Computed values

At the r2SCAN level, LuGa3O6 (space group R-3m) shows a formation energy per atom of -2.4 eV atom⁻¹. At the r²SCAN+DMFT at 600 K with J = 1 eV and a fixed double counting, paramagnetic level, Ta7MnC8 (space group Fm-3m) (j: 1.0, double counting: fixed, bands: r2scan, kelvin: 600) shows a PM-state E<sub>gap</sub> (DMFT) of 0.0 eV, a DMFT long-time local moment along one axis in the paramagnetic state, maximum over sites of 3.11 μB and a max. local √⟨m_z²⟩ (DMFT) of 3.45 μB. According to r2SCAN, Zn<sub>2</sub>Ga<sub>2</sub>O<sub>5</sub> (space group #36) has a calculated min. direct gap of 1.98 eV. According to r2SCAN, Ti<sub>7</sub>Mn<sub>8</sub>AlH<sub>2</sub> (space group #123) (remark: the magnetic order is undecided) has a net magnetic moment μ of 0.6 μB per atom. At the r2SCAN level, SrAu<sub>5</sub>Al<sub>2</sub>As (space group #160) shows a ρ of 10.78 g cm⁻³, an energy above the lowest-energy combination of other phases of 38 meV per atom, an atomisation energy per atom of 3.75 eV atom⁻¹ and a N(E<sub>F</sub>) of 0.26 per eV per atom. At the r²SCAN+rVV10 level, Cs<sub>2</sub>KAs (space group #194) shows a net magnetic moment μ of 0.0 μB per atom. According to r2SCAN, Sc<sub>3</sub>RhB<sub>2</sub> (space group #47) has a ρ of 4.88 g cm⁻³, an energy above the lowest-energy combination of other phases of 83 meV per atom, an atomisation energy per atom of 5.72 eV atom⁻¹ and a N(E<sub>F</sub>) of 0.37 per eV per atom. According to r²SCAN+rVV10, Zn<sub>2</sub>GaO<sub>3</sub>(NO<sub>3</sub>) (space group #2) has a calculated min. direct gap of 3.17 eV. According to r²SCAN+rVV10, Ga(HF<sub>2</sub>)F<sub>2</sub> (space group #14) has a ρ of 3.87 g cm⁻³, an energy above the lowest-energy combination of other phases of 25 meV per atom and an atomisation energy per atom of 3.98 eV atom⁻¹. At the the RPA on formation and cohesion (on r²SCAN's orbitals) level, Ag<sub>3</sub>RuS<sub>8</sub> (space group #148) shows a random-phase-approximation (RPA) formation energy of -0.14 eV atom⁻¹ and a RPA cohesive energy of 3.19 eV atom⁻¹. At the r²SCAN+rVV10 level, ZnGa<sub>2</sub>SiS<sub>6</sub> (space group #43) shows a ρ of 3.39 g cm⁻³, an energy above the lowest-energy combination of other phases of 22 meV per atom and an atomisation energy per atom of 3.93 eV atom⁻¹. At the r2SCAN level, the (013) facet of MnAlSi (space group #62) (no spin) shows a surface energy σ of 2.4 J m⁻². According to r²SCAN+rVV10, MgZrSe3 (space group R3c) has a formation energy per atom of -1.4 eV atom⁻¹. According to r2SCAN, MnIr<sub>4</sub>Ga (space group #187) has a shear modulus μ of 133 GPa and an elastic modulus (E) of 342 GPa. At the r2SCAN level, CaAs2O6 (space group P-31m) shows a formation energy per atom of -1.9 eV atom⁻¹. At the r2SCAN level, Sc<sub>2</sub>RhIr<sub>11</sub>Sn<sub>2</sub>B<sub>2</sub> (space group #123) shows a net magnetic moment μ of 0.0 μB per atom. According to r2SCAN, Ca<sub>3</sub>AsP (space group #62) has a ρ of 2.88 g cm⁻³, an energy above the lowest-energy combination of other phases of -10 meV per atom and an atomisation energy per atom of 3.87 eV atom⁻¹. According to r²SCAN+rVV10, Bi<sub>4</sub>TeS<sub>5</sub> (space group #164) has a ρ of 6.78 g cm⁻³, an energy above the lowest-energy combination of other phases of 144 meV per atom and an atomisation energy per atom of 3.09 eV atom⁻¹. At the r2SCAN level, Be13Si3B6C2 (space group P-4m2) shows a formation energy per atom of -0.1 eV atom⁻¹. According to r2SCAN, LaCr<sub>3</sub>Sn (space group #11) has a largest atomic magnetic moment of 3.01 μB, a magnetisation μ<sub>0M</sub> of 0.00 T and an absolute value of the spin polarization at E<sub>F</sub> of 0.00 %. According to r2SCAN, MgCuAs (space group #129) has a net magnetic moment μ of 0.0 μB per atom. According to r2SCAN, TiV4CrGa2 (space group R3m) has a B<sub>0</sub> of 133 GPa. According to r2SCAN, ZrMn2FeRh4Ga2 (space group C2/m) has a calculated energy band gap of 0.0 eV. According to r²SCAN+U, Lu<sub>2</sub>CuFeO<sub>5</sub> (space group #187) has a largest atomic magnetic moment of 3.85 μB and an energy change from FM to the most stable non-FM ordering of -177.6 meV per magnetic atom. At the r2SCAN level, Zn<sub>3</sub>MoO<sub>6</sub> (space group #205) shows a formation energy per atom of -1.8 eV atom⁻¹. According to r2SCAN, Cr<sub>3</sub>GeC (space group #63) has a shear modulus μ of 94 GPa and an elastic modulus (E) of 231 GPa. At the r2SCAN level, WC (space group I41md) shows a calculated energy band gap of 0.0 eV. As measured, WC (P-6m2) has a band gap of 0 eV (a metal, no gap). At the HSE06 level, MgZr(BO3)2 (space group R-3) shows a calculated min. direct gap of 6.17 eV. According to r2SCAN, NaMo(PO4)F (space group C2/c) has a volume per atom of 12 Å³ per atom. At the r²SCAN+U level, CuFeO<sub>2</sub> (space group #33) shows a maximum altermagnetic spin splitting of 0.11 eV, a mean altermagnetic band splitting of 0.014 eV and a stabilization energy of the best altermagnetic state over the best non-altermagnetic state of 52.1 meV per magnetic atom. At the r²SCAN+rVV10 level, NaLiS (space group Pnma) shows a net magnetic moment μ of 0.0 μB per atom. At the r2SCAN level, GdZn3O4 (space group P-1) shows a ρ of 6.57 g cm⁻³, an energy above the lowest-energy combination of other phases of 65 meV per atom and an atomisation energy per atom of 4.60 eV atom⁻¹.